{"compound": "Ag₂S₃", "space_group": "R3̄m", "system": "at 2.5 GPa", "method": "HSE06+D3(BJ)", "computed energy band gap [eV]": 0.00}
{"compound": "GaAl₄B₃N₈", "space_group": "P3m1", "method": "HSE06+D3(BJ)", "computed E_g^dir [eV]": 2.558}
{"compound": "C₅H₅BrIN", "space_group": "P2₁/m", "method": "HISS+SOC", "computed E_g^dir [eV]": 3.288}
{"compound": "Cu₃Co₄Ag", "space_group": "Cm", "method": "PET-OMat-S (machine-learned potential)", "bulk elastic modulus [GPa]": 151}
{"compound": "double perovskite MgLa₂GeO₆", "system": "-3% biaxial strain in the (0001) plane, other dimensions held", "method": "MACE-MPA-0 (machine-learned potential)", "strain-induced change in total energy [meV per atom]": 27.03, "half-trace of the in-plane stress tensor (compression negative) [GPa]": -12.88}
{"compound": "Hf₃PbC₂", "space_group": "P6₃/mmc", "method": "PBEsol", "ΔH_f [eV atom⁻¹]": -0.86}
{"compound": "TeOCl₄", "space_group": "I4/m", "system": "on the lattice of WOCl4", "method": "HSE06", "computed E_g^dir [eV]": 2.279}
{"compound": "Rb₂MgCdF₆", "space_group": "Fm3̄m", "method": "SevenNet-l3i5+D3(BJ) (machine-learned potential)", "min. optical phonon freq. at Γ (imag. as negative) [1/cm]": 68.48}
{"compound": "BAl₂Sb₂As", "space_group": "P3m1", "method": "r2SCAN", "computed energy band gap [eV]": 0.00}
{"compound": "manganese aluminum", "space_group": "Pm3̄m", "system": "+0.8% biaxial strain in the (001) plane", "method": "PBEsol+DMFT", "computed energy band gap [eV]": 0.00}
{"compound": "TaIr₃Al₂", "space_group": "P6₃/mmc", "method": "rVV10", "remark": "doubtful: it includes the strain energy of another functional's geometry", "ΔH_f [eV atom⁻¹]": -0.71}
{"compound": "hexagonal zirconium(II) oxide", "system": "at 15 GPa", "method": "PBEsol", "D(E) averaged from about 0.2 eV below to about 0.2 eV above E_F [states/eV per atom]": 0.041}
{"compound": "NiRuCu₃", "space_group": "Imm2", "method": "r2SCAN", "a-axis lattice constant [Å]": 2.523, "b-axis lattice constant [Å]": 3.642, "lattice parameter c [Å]": 12.77, "mass density [g/cm^3]": 9.916, "mean distance to the closest neighbouring atom [Å]": 2.503, "minimum first-shell distance around Cu [Å]": 2.479}
{"compound": "GaAl₆NAs₆", "space_group": "Cm", "method": "MACE-MPA-0 (machine-learned potential)", "ΔH_f [eV atom⁻¹]": -0.47}
{"compound": "Mg₈SSe₇", "space_group": "P3m1", "method": "r2SCAN", "mass density [g/cm^3]": 3.145, "mean distance to the closest neighbouring atom [Å]": 2.544, "a-axis lattice constant [Å]": 4.191, "lattice parameter c [Å]": 27.05, "⟨d_NN⟩ (Mg site, 4-fold coordination) [Å]": 2.557}
{"compound": "Cs2LiMnH6", "space_group": "P-3m1", "method": "PBEsol", "min. optical phonon freq. at Γ (imag. as negative) [1/cm]": 46.36}